{"compound": "single nitrogen vacancy near the interface of fully strained Al0.5Ga0.5N on (0001)-oriented GaN", "system": "1.0 Å into the Al0.5Ga0.5N from interface 1, the Ga face, (0001), of GaN against Al0.5Ga0.5N, total charge +2, reaction: H in the N vacancy → the vacancy + H on a nearby anion", "method": "hybrid DFT (HSE06)", "remark": "one path at one site in one model; the products have a lower arrangement; not checked against measurements", "reverse barrier [eV]": 0.84, "energy of the final state relative to the initial state [eV]": 1.51}